formula & space group & functional & incompressibility [GPa] \\
\hline
V$_5$W$_2$Mo$_4$ & C2/m & r2SCAN meta-GGA & 245 \\
Ti$_2$CrPt & Fm-3m & r2SCAN meta-GGA & 202 \\
Nb$_3$Al$_3$N & Fd-3m & r2SCAN meta-GGA & 196 \\
GaCrF3 & P-1 & r²SCAN+U+rVV10 & 14 \\
ZnInAsSe & R3m & r²SCAN+rVV10 & 61 \\
V$_2$OF$_5$ & P1 & r²SCAN+U & 29 \\
Y$_5$ScSb$_6$ & C2/m & r²SCAN+rVV10 & 66 \\
Er(ClO$_4$)$_3$ & P6$_3$/m & r2SCAN meta-GGA & 36 \\
Ba$_2$ZnO$_3$ & C2/c & r2SCAN meta-GGA & 83 \\
HfTiC & P3m1 & r2SCAN meta-GGA & 143 \\
La$_2$Rh$_3$PtP$_4$ & P-4m2 & r2SCAN meta-GGA & 158 \\
Ba$_2$HfAs$_3$ & Cmcm & r²SCAN+rVV10 & 47 \\
Zn$_2$Cr$_2$O$_7$ & C2/c & r²SCAN+U & 56 \\
SrCaAuAl & Amm2 & r2SCAN meta-GGA & 34 \\
Hf$_3$Ru$_3$GeSi$_2$ & P-62m & r2SCAN meta-GGA & 210 \\
ScAuZn$_4$ & P6/mmm & r2SCAN meta-GGA & 103 \\